DFT results

[r²SCAN] Sc2YN3 in C2/c, #15 (remark: doubtful): CBM effective mass = 0.23 m_0